Calculated properties

Formula, Symmetry, System, Theory, Bond length r(H–B) in the defect centre [Å]
h-BN, "P63/mmc, No. 194", "(V_N–H_i) defect complex, expt. lattice, q = 0, sym. Cs", RPBE, 1.185